Computed values

compound, symmetry, system, functional, remark, result, experiment
WReB, Fmmm, "(110) surface, 8.1 Å film", DFT (PBE), -, surface energy 3.16 J/m², -
Cs₂Al₂SO₃, "R3̄m, No. 166", -, DFT (PBE), -, energy of formation -2.21 eV per atom, -
PtFeCo6, Fm-3m, -, revPBE, -, density of states within about 0.4 eV of the Fermi level 1.068 states/eV per atom; spin polarisation near the Fermi level -58.46 %; largest spin moment on one atom 2.782 μB, -
TaNb₂CN₂(010) surface, "Imm2, No. 44", 6.6 Å thick layer, DFT (PBEsol), -, density of states within about 0.2 eV of the Fermi level 0.571 states/eV per atom, -
akimotoite (magnesium metasilicate), "R3̄, No. 148", "(112̄0) slab, 7.1 Å thick layer", HSEsol, -, computed smallest direct gap 5.325 eV, "bulk MgSiO3 (enstatite, Pbca): band gap = 8.8 eV (300 K, normal-incidence specular reflectance)"
tetragonal lead titanate, "P4mm, No. 99", "neutral antisite titanium on the lead sublattice (TiPb), 30 atoms/cell", DFT (PBEsol), -, mean outward shift of the defect site's first shell of neighbours -0.053 Å; largest shift of a host atom 0.132 Å, -
wurtzite gallium nitride(112̄0) surface, -, 11.1 Å thick layer, DFT (PBEsol), -, mean distance to the nearest neighbour 1.906 Å; distance between the film's outermost nuclei 9.580 Å; shortest distance between two atoms 1.836 Å, -
18R-zinc sulfide, "R3m, No. 160", "zinc-site copper (CuZn) (site 6 of 6), doped with 5.56% copper", DFT-LDA, -, computed widest gap near the Fermi level 1.987 eV; computed gap between filled and empty levels 0.000 eV, undoped ZnS (phase not stated): band gap = 3.54 eV (bulk)
MoW₂S₆ (molybdenum tungsten sulfide), "Cm, No. 8", "sheet, N = 2 layers", SCAN, -, hole mass (harmonic mean over directions) 1.176 m_e, -
calcium cyanamide (CaCN₂), "R3̄m, No. 166", "(112̄0) slab, 3.7 Å thick layer", DFT (PBE), -, mean distance to the nearest neighbour 1.501 Å; distance between the film's outermost nuclei 1.926 Å; shortest distance between two atoms 1.234 Å, -
silicon-I, -, "neutral lithium interstitial (Liᵢ), 54-atom supercell, elemental reference states", DFT (PBE), doubtful: it includes the strain energy of another functional's geometry, defect formation energy 0.37 eV, -
manganese titanate-II, -, "neutral titanium monovacancy (VTi), 40-atom supercell, elemental reference states", DFT (PBE), -, defect formation energy 5.66 eV, -
AlBN₂, "P3m1, No. 156", "boron-site silicon (SiB) (site 1 of 4), doped with 25% silicon", r2SCAN meta-GGA, -, lattice constant a 2.880 Å; lattice constant c 19.25 Å; mean distance from the doped site to its 4 nearest neighbours 1.873 Å; change in volume per atom 5.859 %, -
Al5BN6, R3, "Ge substituting for B, 1 in 4", DFT-LDA, doubtful: it includes the strain energy of another functional's geometry, substitution energy 3.43 eV, -
SnGeSTe, R3m, "(11-20) surface, 8.3 Å film", CHGNet 0.3.0 (machine-learned potential), -, surface energy 0.02 J/m², -
InAlSb2, R3m, "(11-20) surface, 4.5 Å film", DFT-LDA, -, electron affinity 3.83 eV, -